Computed values

| crystal | symmetry | theory | B0 [GPa] |
|---|---|---|---|
| Fe4PdPt3 | I4/mmm | DFT-PBEsol | 222 |